Computed values

Within PBE+D4, Al1 As1 Ga1 P1 [Cm] (ε_[100] = -1.5%, uniaxial) is found to have a theoretical lowest direct band-gap energy E$_{dir}$ of 1.589 eV.
Within MACE-MPA-0 (machine-learned potential), Ni1 Pt1 Si2 Ta2 [P2$_{1}$/m] (remark: without LO-TO splitting) is found to have a highest optical phonon frequency at Γ of 395 cm⁻¹.
Within PBE, Br6 Cs2 Li1 Sb1 [Amm2] (+1.5% shear deformation between [001] and [100]) is found to have a strain energy of 0.099 meV atom⁻¹ and a tangential stress of 0.071 GPa.
Within LDA, MgZnPt6O8 [Pm-3] (remark: doubtful: it includes the strain energy of another functional's geometry) is found to have a formation enthalpy of -0.8 eV/atom.